{"formula": "Sc4Rh", "sg": "I4/m", "xc": "r2SCAN", "volume scaling exponent of the magnetic moment": -0.07, "inverse volume compressibility [GPa]": 69.0}
{"formula": "Rb3K2AtO6", "sg": "C2/m", "xc": "HSE06", "calculated minimum direct band gap [eV]": 2.62, "calculated SOC-corrected band gap [eV]": 2.64, "calculated smallest direct gap including spin–orbit coupling (SOC) [eV]": 2.66}
{"formula": "C18H20MnN4O6S2", "sg": "P-1", "xc": "r²SCAN+rVV10", "2p orbital population per N atom (occupied states)": 3.1, "normalized first moment of the occupied N 2p projected density of states about the VBM [eV]": -5.64, "1s orbital population per H atom (occupied states)": 0.6, "normalized first moment of the occupied H 1s projected density of states about the VBM [eV]": -7.29, "3d orbital population per Mn atom (occupied states)": 5.2, "normalized first moment of the occupied Mn 3d projected density of states about the VBM [eV]": -1.88}
{"formula": "La2Sc3Sn4", "sg": "P2_1/c", "xc": "r2SCAN", "volume [Å³ per atom]": 27.1}